Calculated properties

BaBeTe2 (space group R-3m, rhombohedral); LDA; reciprocal of the direction-averaged inverse hole effective mass: 0.187 mₑ
MoWTe4 (space group C2/m, monoclinic); rev-vdW-DF2 (remark: doubtful); reciprocal of the direction-averaged inverse hole effective mass: 1.510 mₑ
Ba2LaNbO6 (space group C2/m, monoclinic), -3.6% biaxial strain in the (001) plane; r2SCAN; reciprocal of the direction-averaged inverse hole effective mass: 2.143 mₑ; elastic strain energy: 24.03 meV per atom; avg. in-plane stress (+ = tension): -6.811 GPa
GeSi3C4 (space group P3m1, trigonal), +0.75% uniaxial strain along [0001]; GFN1-xTB (tight binding); reciprocal of the direction-averaged inverse hole effective mass: 0.961 mₑ; elastic strain energy: 0.819 meV per atom; longitudinal stress in uniaxial tension (+) or compression (−): 2.977 GPa
LuGaAl2O6 (space group Cm, monoclinic); r2SCAN (remark: doubtful); reciprocal of the direction-averaged inverse hole effective mass: 2.478 mₑ
BaSrNI (space group R3m, rhombohedral); revTPSS (remark: doubtful); reciprocal of the direction-averaged inverse hole effective mass: 6.512 mₑ
TaVO5 (space group Pmm2, orthorhombic); GLLB-SC; reciprocal of the direction-averaged inverse hole effective mass: 3.024 mₑ
Sc2GaN3 (space group P-3m1, trigonal); WC; reciprocal of the direction-averaged inverse hole effective mass: 0.676 mₑ
KCuZrS3 (space group Cmcm, orthorhombic), +2% biaxial strain in the (100) plane, other dimensions held; LDA; reciprocal of the direction-averaged inverse hole effective mass: 0.448 mₑ; elastic strain energy: 6.569 meV per atom; avg. in-plane stress (+ = tension): 2.517 GPa
TiSn2Si3O12 (space group P2, monoclinic), +2% biaxial strain in the (100) plane, other dimensions held; r2SCAN (remark: doubtful); reciprocal of the direction-averaged inverse hole effective mass: 6.162 mₑ
Si2N2O (space group Cmc21, orthorhombic), +1.2% biaxial strain in the (010) plane; mBJ; reciprocal of the direction-averaged inverse hole effective mass: 2.485 mₑ
Na2Be3S4 (space group P-6m2, hexagonal); rSCAN (remark: doubtful); reciprocal of the direction-averaged inverse hole effective mass: 0.739 mₑ
SnSiO4 (space group Pc, monoclinic), +3% uniaxial strain along [010], other dimensions held; PBEsol; reciprocal of the direction-averaged inverse hole effective mass: 4.996 mₑ; elastic strain energy: 0.758 meV per atom; longitudinal stress in uniaxial tension (+) or compression (−): 0.826 GPa
Cs2PbF6 (space group Fm-3m, cubic); PBE (remark: doubtful); reciprocal of the direction-averaged inverse hole effective mass: 9.320 mₑ
SrCaO2 (space group P-6m2, hexagonal); PBE+D3; reciprocal of the direction-averaged inverse hole effective mass: 0.795 mₑ
RbScHf2O6 (space group Amm2, orthorhombic); PBE; reciprocal of the direction-averaged inverse hole effective mass: 1.841 mₑ
Ca2LaNbO6 (space group Pmm2, orthorhombic); PBEsol (remark: doubtful); reciprocal of the direction-averaged inverse hole effective mass: 2.957 mₑ
Sn2SSe3 (space group C2/m), -1% biaxial strain in the (100) plane; PBEsol+D3 (remark: doubtful); reciprocal of the direction-averaged inverse hole effective mass: 0.436 mₑ
YScIn2N4 (space group Pmm2, orthorhombic), +1.6% uniaxial strain along [100]; PBE (remark: doubtful); reciprocal of the direction-averaged inverse hole effective mass: 0.738 mₑ
CdZnGa4O8 (space group F-43m, cubic); optB88-vdW (remark: doubtful); reciprocal of the direction-averaged inverse hole effective mass: 2.027 mₑ
Sr2TiSnO6 (space group P4/mmm, tetragonal); PBEsol (remark: doubtful); reciprocal of the direction-averaged inverse hole effective mass: 1.099 mₑ
Si2GeO6 (space group C222, orthorhombic), +1% biaxial strain in the (001) plane; PBE+D3(BJ) (remark: doubtful); reciprocal of the direction-averaged inverse hole effective mass: 2.643 mₑ
HfZrSnO6 (space group P3m1, trigonal), at 5 GPa; PBE; reciprocal of the direction-averaged inverse hole effective mass: 0.991 mₑ
Li8PtO6 (space group R-3, rhombohedral), at 2.5 GPa; vdW-DF-cx; reciprocal of the direction-averaged inverse hole effective mass: 2.436 mₑ
cubic perovskite PbZrO3; SCAN (remark: doubtful); reciprocal of the direction-averaged inverse hole effective mass: 1.579 mₑ
WMo3O12 (space group Pm, monoclinic), -1% biaxial strain in the (001) plane; PBE; reciprocal of the direction-averaged inverse hole effective mass: 1.732 mₑ
cubic RbPbBr3 (space group Pm-3m); LDA; reciprocal of the direction-averaged inverse hole effective mass: 0.133 mₑ
PbSeO3, sheet, -0.75% biaxial strain in its plane; PBEsol; reciprocal of the direction-averaged inverse hole effective mass: 2.280 mₑ
SnSi5C6 (space group R3), +1.6% biaxial strain in the (0001) plane; PBE; reciprocal of the direction-averaged inverse hole effective mass: 0.601 mₑ
ZrPtS2Se2, two-dimensional crystal; GFN1-xTB (tight binding); reciprocal of the direction-averaged inverse hole effective mass: 2.162 mₑ
GeSi2N4 (space group Pm, monoclinic), -1.5% biaxial strain in the (001) plane; PBEsol; reciprocal of the direction-averaged inverse hole effective mass: 1.293 mₑ; elastic strain energy: 6.645 meV per atom; avg. in-plane stress (+ = tension): -6.356 GPa
ScAl5N6 (space group P3m1, trigonal); LDA (remark: doubtful); reciprocal of the direction-averaged inverse hole effective mass: 1.385 mₑ